Computed values

Q: What does PBEsol give for 6-atom rhenium cluster on the (0001) surface of titanium (unreacted with the surface) (remark: the same calculation in r2SCAN+rVV10 missed its lab check; a larger cell may hold a lower, longer shape; the program warned about an electronic state; the slab's magnetism may be an artefact)?
A: The flat-lying to heaped or upright conversion energy is 1.16 eV.

Q: What does HSE06+D3(BJ)//r2SCAN+rVV10 give for a 6-atom Pd cluster on bare Si(100), with buckled dimers (p(2×2)) (unreacted with the surface) (remark: the same calculation in r2SCAN+rVV10 missed its lab check; an atom lies within the surface; a larger cell may hold a lower, longer shape; rests on an intact structure that is metastable against reacting with the surface; the flat form isn't level)?
A: The flat-lying to heaped or upright conversion energy is 0.31 eV.

Task: estimate the r2SCAN+rVV10 result for Mn_6/RuO2(110) (clean surface) (unreacted with the surface) (remark: this method missed its lab check; a larger cell may hold a lower, longer shape; rests on an intact structure that is metastable against reacting with the surface; the slab's magnetism may be an artefact).
Answer: flat-lying to heaped or upright conversion energy 1.43 eV

Task: estimate the r2SCAN+rVV10 result for Mg_3/NiAl(110) (clean surface) (unreacted with the surface) (remark: this method missed its lab check).
Answer: flat-lying to heaped or upright conversion energy 1.04 eV